Computed values

Q: What does ωB97M-V/SMD//B3LYP-D4 give for the third intermediate in the aqueous oxidation of the Al-P bond of AlCl2(H2O)-PH2 (a cluster model of AlP) by H2O2 (3 further explicit waters, etchant at 1 mol/L, multistep oxidation; at this point: with the bond whole and a new group other than water on the metal)?
A: The WBI of the Al–P bond to the leaving group is 0.46, the IAO charge on the central Al atom is 1.08 e and the leaving P atom charge (IAO) is 0.23 e.